compound & symmetry & system & theory & remark & result \\
\hline
HfZrO4 & Pc & Ga on Hf's site next to Ti on Hf's site, polar orthorhombic phase, Hf and Zr in alternate (001) planes, charge 0, spin 1/2, about C1 symmetry, nucleus: Zr with 7 O at 2.03 to 2.29 Å, 3.53 Å from the atom with the most spin & HSE06 & a lower, rearranged state exists & net spin on the atom (in its Voronoi cell) -0.003 electrons; net s spin on the atom (in its PAW sphere) -0.001 electrons; net d spin on the atom (in its PAW sphere) -0.003 electrons \\
cyclo[CH2CH2CH2CH2CH2]* -> cyclo[CH2CH2CH2CH2CH]* + H* on Al-terminated Ni2Al3(10-11) & - & - & r2SCAN+rVV10//rev-vdW-DF2 & not checked against measurements & reaction energy (each species adsorbed separately) -0.54 eV \\
C & Fd-3m & Be on C's site next to Mg on C's site, charge 0, spin 1, about C3v symmetry, nucleus: C with 4 C at 1.54 to 1.55 Å, 2.52 Å from the atom with the most spin, mean of 3 alike & DD-PBE0 on HSE06 geometries & - & isotropic ¹³C hyperfine coupling a 2.79 MHz; axial ¹³C hyperfine coupling b (A∥ = a + 2b) -0.60 MHz; net spin on the atom (in its Voronoi cell) 0.010 electrons \\
YF3(010) facet & - & reaction Y* + 3 F* + 3 HI(g) → Y vacancy + YI3(g) + 3 HF(g) at a top Y atom (originally bonded to 8 F), 1.66 nm² cell & r2SCAN+rVV10 & this method missed its lab check on which materials etch & overall reaction energy per atom removed 6.82 eV \\
amorphous In-Ga-O with In:Ga = 1:5 & - & In atom (bonded to 6 O; 3.32 Å from the defect) at an O vacancy with one H 2.8 Å away (charge -1; as H on metal; the missing O was bonded to 3 Ga; the metals nearest to the vacant site are Ga at 1.5 Å, Ga at 1.7 Å, Ga at 2.2 Å, Ga at 3.2 Å and Ga at 3.3 Å) & r2SCAN & such values missed their lab check, which had only other elements; a learned potential made the glass; metals trap two of the electrons, and in HSE06 such forms are almost never as stable as charge +1 & quadrupole coupling C_Q of ¹¹⁵In -151 MHz; field-gradient asymmetry η 0.65 \\
H interstitial in 3:1:2 (In:Si:Zn) amorphous In-Si-Zn oxide & - & 145-atom sample no. 6, Fermi level at the conduction band minimum, against ½H2 & HISS & a learned potential made the glass; not checked against measurements & formation energy at the most stable site (charge +1) -0.64 eV; formation energy at the most stable site (charge -1, counting only the hydride at -1) 0.00 eV \\
Cl-doped ZnTe (F-43m, 2.8×10²⁰ cm⁻³, 1.56% of Te sites substituted) & - & periodic array of neutral dopants, at the undoped r2SCAN+rVV10 lattice, no spin-orbit coupling & LAK on r2SCAN geometries & the same calculation in HSE06 missed its lab check & theoretical change in the band gap (undoped host with as many electrons in jellium) -0.003 eV \\
thermal ALD of ruthenium on a Ru(0001) surface from Ru(hfac)2(CO)2 (hfac = hexafluoroacetylacetonate) followed by B2H6 & - & doses: 10 Pa for 2 s then 100 Pa for 10 s, with 5 s purges, hfac: hexafluoroacetylacetonate & a mean-field microkinetic model on r2SCAN+rVV10//rev-vdW-DF2 (worse than guessing on published processes) & this model missed its lab check; the model has no sink for the precursor's carbon, so any that stays limits growth; no growth of Ru, with solid B favoured; that may be false, as this functional puts deposition too far uphill & net Ru growth per cycle (200 °C) 0.00 atoms/nm²; net Ru growth per cycle (300 °C) 0.00 atoms/nm²; net Ru growth per cycle (400 °C) 0.00 atoms/nm² \\
Al3Pt2 & #164 & free-standing (10-10) slab, 1.9 nm thick,, 16 atomic layers, both faces Al-terminated, 300 K, current along [0001] & PBEsol + non-self-consistent spin-orbit coupling on rescaled r2SCAN geometries & not checked against measurements & ballistic conductance per width 5.74 G₀/nm; ballistic conductance per cross-sectional area 0.235 ×10¹⁵ S/m²; ratio to the bulk's ballistic conductance per area 0.772; ratio to the bulk's conductivity (at the same constant relaxation time) 0.642 \\
CCHCHCC adsorbed on Rh(100) & - & - & RPBE//rev-vdW-DF2 & the same calculation in rev-vdW-DF2 missed its lab check & formation energy (against CH4(g) and H2(g)) 6.85 eV \\
otherwise clean Ge0.875Sn0.125(001)-2×1, strained to the lattice of Ge (−1.9%) & - & reaction Cl* + H* → HCl(g) (recombinative desorption) at neighbouring atoms of two dimers in one row (Ge-Cl and Ge-H), 2.56 nm² cell & transition-state theory on RPBE//r2SCAN+rVV10 & r2SCAN+rVV10 missed its lab check on barriers; a state with two lone dangling bonds may have a lower, spin-polarized form; one random arrangement of the alloy; the saddle may be that of another motion & log10 of the rate constant of crossing the barrier in s⁻¹ (300 °C) 3.6; log10 of the rate constant of crossing the barrier in s⁻¹ (400 °C) 5.2; log10 of the rate constant of crossing the barrier in s⁻¹ (500 °C) 6.4 \\
β-gallium oxide & - & beryllium incorporated on the gallium sublattice adjacent to an oxygen vacancy, charge +1, on the O site with 3 Ga at 1.84 to 1.94 Å and the Ga site with 4 O at 1.84 to 1.87 Å, atom: Ga with 5 O at 1.89 to 2.02 Å, 2.2 Å from the defect & HSE06 ΔSCF on r2SCAN geometries & such values missed their lab check, which had only other elements & core-level Ga 2p binding-energy shift (relative to the same site in the perfect crystal) 0.90 eV; core-level Ga 2p binding-energy shift (relative to the mean over Ga's sites in the perfect crystal) 0.86 eV \\
monoclinic hafnium oxide & #14 & aluminum incorporated on the hafnium sublattice, charge +1 & r2SCAN + T-matrix & not checked against measurements; the defect's scattering is probably a little low; a charged defect's resonance can depend on the cell's size; the host's anharmonic force constants fit less well than usual & lowest resonant phonon-scattering frequency (sharp or broad, from the scattering phase shifts) 2.0 THz \\
Ni3Si & Pm-3m & cleavage on the (100) plane, L12 structure, cut between atomic planes 1.73 Å apart, with Ni and Si outermost on one side and Ni on the other & r2SCAN & r2SCAN probably overstates the clean faces' magnetism & rigid separation energy (at a rigid opening of 1.05 Å) 3.241 J/m²; rigid separation energy (at a rigid opening of 1.4 Å) 4.093 J/m²; rigid separation energy (at a rigid opening of 1.9 Å) 4.817 J/m²; rigid separation energy (at a rigid opening of 2.6 Å) 5.282 J/m²; rigid separation energy (at a rigid opening of 3.6 Å) 5.470 J/m²; rigid separation energy (rigidly separated, far apart) 5.537 J/m² \\
a-InGaZnO4 (cooling rate 3 K/ps) & - & Ga atom (bonded to 4 O at 1.82 to 1.86 Å) (the 3rd highest in coupling of 3 such), defect-free, quenched sample 6 & LAK on r2SCAN geometries & such values missed their lab check; a learned potential made the glass & quadrupole coupling C_Q of ⁷¹Ga -8.2 MHz \\
α-cristobalite SiO2(101) slab with 4.9 single Si–OH groups per square nanometer of surface & - & reaction O-H* + SiHMe3 → O-SiMe3* + H2 (first ligand exchange), 1.63 nm² cell & transition-state theory on HSE06-D3(BJ)//r2SCAN+rVV10 with a ωB97M-V cluster correction & r2SCAN+rVV10 missed its lab check on barriers & log10 of the rate of crossing the barrier in s⁻¹ (from the gas at 1 Torr, per free site, 100 °C) -16.0; log10 of the rate of crossing the barrier in s⁻¹ (from the gas at 1 Torr, per free site, 200 °C) -12.4; log10 of the rate of crossing the barrier in s⁻¹ (from the gas at 1 Torr, per free site, 300 °C) -10.0; log10 of the rate of crossing the barrier in s⁻¹ (from the gas at 1 Torr, per free site, 400 °C) -8.3; log10 of the rate constant of crossing the barrier in s⁻¹ (from the adsorbed state, 100 °C) -10.5; log10 of the rate constant of crossing the barrier in s⁻¹ (from the adsorbed state, 200 °C) -5.8 \\